Computed values

1. monoclinic TaVO$_5$(100) surface in P2$_1$/c, terminated by O over V and O, from the bulk band edges: DFT-r2SCAN electron affinity (EA) 6.19 eV
2. Sc3Rh5B2 in P4/mbm, (100) surface, ending in ScRh over Rh: DFT-r2SCAN vacuum work function 3.27 eV
3. β-silicon nitride in P6$_3$/m, hydrogen interstitial complexed with the oxygen interstitial: PBE0 association energy (> 0 is attractive) for (H$_{i}$-O$_{i}$)$^{+}$ formed from H$_{i}^{+}$ + O$_{i}^{0}$ 0.43 eV
4. K2NiF4-type Rb$_2$MgF$_4$(001) surface in I4/mmm, terminated by RbF over MgF$_2$, from the bulk band edges: DFT-HSE06 ionization energy 7.50 eV
5. BiB3O6 in Pca21, Sn on Bi's site, in the growth that favours it most: r²SCAN with HSE06 band edges defect formation energy ΔH$_D$,q (q = +1, E$_F$ = E$_V$) -0.61 eV, defect formation energy ΔH$_D$,q (q = 0, E$_F$ = E$_V$) 1.33 eV, defect formation energy ΔH$_D$,q (q = -1, E$_F$ = E$_V$) 3.58 eV
6. cadmium telluride, interstitial manganese (Mn$_{i}$) diffusion, zinc-blende, charge state +2, unpaired electrons: 5: DFT-r2SCAN (remark: The lowest form's or the saddle's largest moves, in the smaller cell and then in HSE06, add up to over 0.8 Å, so HSE06's value is less sure; this method missed its lab check) barrier to long-range migration in 3D 0.60 eV
7. PbSb2O6-type calcium metaantimonate, native calcium interstitial: r²SCAN with HSE06 band edges (remark: further charges may be stable) number of unpaired electrons in the +2 charge state 0.00, number of unpaired electrons in the +1 charge state 1
8. tetragonal Sc$_4$HfAg$_3$(001) surface in P4/mmm, terminated by Ag over Sc, Ag and Sc and, on the other side, terminated by Sc over Hf: DFT-r2SCAN mean surface excess energy per unit area 1.25 J/m2, mean direction-averaged surface stress (tensile positive) 1.0 N/m